First-principles data

We ran ωB97M-V without VV10//ωB97X-D3(BJ) on gaseous Mo(CO)5(SMe2) (name: pentacarbonyl(dimethyl sulfide)molybdenum) and found that its dipole moment is 5.19 D.
When gaseous Cu(nacnac)(N2) (name: (N,N'-dimethyl-2,4-pentanediiminato)(dinitrogen)copper) is calculated with ωB97M-V without VV10//ωB97X-D3(BJ), the dipole moment is 0.62 D.